rutile SnO2 (P4_2/mnm), Mo_{Sn}, charge +2, atom: Sn with 6 O at 2.02 to 2.18 Å, 3.2 Å from the defect by r²SCAN ΔSCF (remark: such values missed their lab check, which had only other elements) -> Sn 3d binding energy shift with respect to the pristine bulk 0.98 eV, Sn 3d BE shift due to initial-state effects, relative to the perfect lattice 1.07 eV, final-state contribution to the Sn 3d core-level shift relative to the perfect crystal -0.09 eV